Calculated properties

## rhombohedral TlYSe2 (R-3m, no. 166)
DFT-r2SCAN results
shear modulus (Hill average): 25.43 GPa
Young's modulus (Hill average): 63.83 GPa
elastic constant C11: 80.00 GPa
elastic constant C12: 22.78 GPa
elastic constant C13: 27.87 GPa

## MgGaF5 (P-1)
DFT-HSE06 results
volume: 12.7 Å³ per atom